First-principles data

## wurtzite ZnSe (space group P63mc), +1.5% biaxial strain in the (0001) plane
Stillinger-Weber (force field) results
strain energy Es: 3.655 meV per atom
average of the two in-plane principal stresses (tension taken as positive): 1.752 GPa

## ordered Rb0.5Na0.5LiO (space group Pmn2_1), under uniaxial strain of +2.4% in the [001] direction, other dimensions fixed
PET-MAD-S 1.6 (machine-learned potential) results
strain energy Es: 0.709 meV per atom
uniaxial normal stress (compression negative): 0.591 GPa

## NiAs-type CuSn, +2.25% [0001] uniaxial strain
GGA-PBEsol results
remark: doubtful
strain energy Es: 4.766 meV per atom

## tetragonal TiBaO3, biaxially strained by +1.5% in the (001) plane
PET-OMAD-S (machine-learned potential) results
strain energy Es: 4.830 meV per atom
average of the two in-plane principal stresses (tension taken as positive): 3.989 GPa

## ordered W0.5Mo0.5S0.75Se1.25 (space group Cm), biaxially strained by +2% in the (100) plane
PET-OMat-S+D3(BJ) (machine-learned potential) results
strain energy Es: 10.69 meV per atom
average of the two in-plane principal stresses (tension taken as positive): 4.392 GPa

## AuLiF6 (space group R-3), biaxially strained by -1.6% in the (0001) plane
GGA-PBEsol results
strain energy Es: 0.495 meV per atom
average of the two in-plane principal stresses (tension taken as positive): -0.423 GPa

## rock-salt YN (space group Fm-3m), +1.6% [110] uniaxial strain
PET-OMat-S+D3(BJ) (machine-learned potential) results
strain energy Es: 3.239 meV per atom
uniaxial normal stress (compression negative): 4.526 GPa

## SiO2 (space group P6_222), biaxially strained by -2% in the (0001) plane
PBE+D3(BJ) results
strain energy Es: 4.075 meV per atom
average of the two in-plane principal stresses (tension taken as positive): -2.336 GPa

## Al7PAs6 (space group R3m), +2.4% uniaxial strain along [0001], other dimensions held
GGA-PBE results
strain energy Es: 5.562 meV per atom
uniaxial normal stress (compression negative): 3.180 GPa

## Al8ZrBa (space group C2/m), +3.6% [010] uniaxial strain
MACE-MPA-0 (machine-learned potential) results
strain energy Es: 4.101 meV per atom
uniaxial normal stress (compression negative): 1.560 GPa

## SnGe2N4 (space group Pm), -2.25% [100] uniaxial strain
GGA-PBE results
strain energy Es: 2.966 meV per atom
uniaxial normal stress (compression negative): -2.834 GPa

## ordered AlP0.5Sb0.5 (space group R3m), biaxially strained by -2.4% in the (11-20) plane
GGA-PBEsol results
strain energy Es: 12.21 meV per atom
average of the two in-plane principal stresses (tension taken as positive): -3.300 GPa

## ordered NbW0.5Mo0.5S3Se, freestanding sheet, -0.75% equibiaxial in-plane strain
GFN1-xTB (tight binding) results
strain energy Es: 0.694 meV per atom
avg. in-plane σ2D (tension > 0): -0.708 N/m

## Ti2PbSrO6 (space group P4/mmm), biaxially strained by -1.2% in the (001) plane
r²SCAN results
strain energy Es: 4.141 meV per atom
average of the two in-plane principal stresses (tension taken as positive): -4.710 GPa

## Al2GaBAs4 (space group Cm), +1.6% [100] uniaxial strain
GFN1-xTB (tight binding) results
strain energy Es: 1.495 meV per atom
uniaxial normal stress (compression negative): 1.509 GPa

## InGaAl3As5 (space group R3m), -0.75% biaxial strain in the (0001) plane
PET-MAD-S 1.6 (machine-learned potential) results
strain energy Es: 1.278 meV per atom
average of the two in-plane principal stresses (tension taken as positive): -1.125 GPa

## ordered InP0.25As0.5Sb0.25 (space group Pmm2), biaxially strained by +2.4% in the (001) plane
LDA results
strain energy Es: 7.292 meV per atom
average of the two in-plane principal stresses (tension taken as positive): 1.618 GPa

## Si2CGe (space group Pm), under uniaxial strain of +2.4% in the [001] direction, other dimensions fixed
PET-OMat-S (machine-learned potential) results
strain energy Es: 5.962 meV per atom
uniaxial normal stress (compression negative): 4.939 GPa

## TaSiC2 (space group P6_3mc), +4.5% [1-100] uniaxial strain
MACE-MPA-0 (machine-learned potential) results
strain energy Es: 14.16 meV per atom
uniaxial normal stress (compression negative): 8.208 GPa

## ordered Hf0.25Ti0.75Si (space group Pmmm), biaxially strained by +3% in the (001) plane
SevenNet-l3i5 (machine-learned potential) results
strain energy Es: 7.591 meV per atom
average of the two in-plane principal stresses (tension taken as positive): 2.435 GPa

## Ni6PtFe (space group Pmm2), +1.5% biaxial strain parallel to (001), zero out-of-plane strain
PET-OMat-S (machine-learned potential) results
strain energy Es: 6.882 meV per atom
average of the two in-plane principal stresses (tension taken as positive): 6.155 GPa

## Ni3In2PBr (space group R3m), -2% biaxial strain in the (0001) plane
PET-OMat-S (machine-learned potential) results
strain energy Es: 5.622 meV per atom
average of the two in-plane principal stresses (tension taken as positive): -2.745 GPa

## Au2Pd2Pt3Ni (space group Fmm2), biaxially strained by +0.75% in the (010) plane
MACE-MPA-0 (machine-learned potential) results
strain energy Es: 1.686 meV per atom
average of the two in-plane principal stresses (tension taken as positive): 2.238 GPa

## Li6MgF8 (space group Fm-3m), +1% biaxial strain in the (110) plane
GGA-PBEsol results
strain energy Es: 0.689 meV per atom
average of the two in-plane principal stresses (tension taken as positive): 1.252 GPa

## OsSbSe (space group P21/c), +0.8% biaxial strain in the (001) plane
CHGNet 0.3.0 (machine-learned potential) results
strain energy Es: 1.015 meV per atom
average of the two in-plane principal stresses (tension taken as positive): 0.991 GPa

## ordered Sc0.8In0.2N (space group R-3m), biaxially strained by +1.6% in the (0001) plane
BLYP results
strain energy Es: 7.505 meV per atom
average of the two in-plane principal stresses (tension taken as positive): 6.382 GPa

## Sc2LuN3 (space group Immm), under uniaxial strain of +2.4% in the [001] direction, other dimensions fixed
MACE-MPA-0 (machine-learned potential) results
strain energy Es: 8.755 meV per atom
uniaxial normal stress (compression negative): 9.459 GPa

## Ge2Bi2Te5 (space group Cm), biaxially strained by +1% in the (010) plane
GGA-PBE results
strain energy Es: 0.879 meV per atom
average of the two in-plane principal stresses (tension taken as positive): 0.497 GPa

## SnHfS2Te2, freestanding sheet, uniaxially strained in-plane by +3%, normal to a shortest lattice vector, remaining dimensions unchanged
GGA-PBEsol results
remark: doubtful
strain energy Es: 5.735 meV per atom

## Pt2CoNi (space group Cmmm), biaxially strained by +2% in the (010) plane
MACE-MPA-0 (machine-learned potential) results
strain energy Es: 8.267 meV per atom
average of the two in-plane principal stresses (tension taken as positive): 4.763 GPa

## HgCuAgI4 (space group P222), biaxially strained by -2% in the (001) plane
PET-MAD-S 1.6 (machine-learned potential) results
strain energy Es: 1.896 meV per atom
average of the two in-plane principal stresses (tension taken as positive): -0.439 GPa

## SnPbSSe (space group Pmm2), applied [100]–[010] shear of +1.2%
GGA-PBEsol results
remark: doubtful
strain energy Es: 0.124 meV per atom
tangential stress: 0.137 GPa